DFT results

crystal, symmetry, case, experimental value, theory, remark, result
Br11Nb4Rb, Pmma, "(001) slab, a half layer of Rb termination above Br", -, r2SCAN+rVV10, -, tensile surface stress τ averaged over in-plane directions 0.0 N/m
1T-PtS2, P-3m1, "interstitial H, in the growth that favours it most", -, r2SCAN+rVV10 with HSE06 band edges, further charges may be stable, charge-state +1 formation energy (EF at the VB maximum) 0.85 eV; charge-state 0 formation energy (EF at the VB maximum) 1.75 eV; charge-state -1 formation energy (EF at the VB maximum) 2.52 eV
CHoRu2Si, Cmcm, "(112) slab, Ru termination above Si", -, r2SCAN, -, γ_surf 1.81 J/m2
Al20Cr2U, Fd-3m, "(111) slab, 6 Al termination above 3 Al", -, r2SCAN, -, work function Φ 4.16 eV
O6VY3, R-3, -, -, r2SCAN+U, -, atomic volume 13.6 Å³ per atom
La6Sb5Te, C2/m, "(10-1) surface, ending in La6Sb5Te over La6Sb5Te", -, r2SCAN+rVV10, -, outward relaxation of surface La atoms relative to the slab center -0.12 Å; outward relaxation of surface Sb atoms relative to the slab center 0.07 Å; outward relaxation of surface Te atoms relative to the slab center 0.09 Å
Fe2Sc, Fd-3m, "(110) slab, Fe termination above ScFe and, on the other side, ScFe termination above Fe", -, r2SCAN, -, averaged surface energy E_surf 2.07 J/m2; azimuthally averaged mean surface stress (tensile > 0) 0.6 N/m
beta-HgS, -, "sulfur-site oxygen (O_S), under the most favorable growth conditions for the defect", -, r2SCAN+rVV10 with HSE06 band edges, -, formation energy with the Fermi level at midgap 1.48 eV
cubic CuIr2S4, -, "(100) slab, Cu termination above 2 S", -, r2SCAN, -, work function Φ 4.76 eV
ZnSe, F-43m, "Ca migration by the interstitial mechanism, zinc-blende, charge +2", -, r2SCAN, -, 3D migration energy barrier Em 1.09 eV
cubic O3SrTi, Pm-3m, -, formation enthalpy -1672.4 kJ/mol (298 K), r2SCAN, -, formation enthalpy -3.45 eV/atom
rosiaite-type CaO6Sb2, -, oxygen self-interstitial (O_i), -, r2SCAN with HSE06 band edges, -, emission FWHM at 300 K for electron capture in charge state +1 0.86 eV